At the DFT (r2SCAN) level, C49-TiSi₂ (101) shows a surface energy σ of 1.72 J m-2. At the DFT (r2SCAN) level, the (02-21) surface of CaPbMg7Si7F48 (space group R3) (remark: may be polar) shows a surface energy σ of 0.87 J m-2.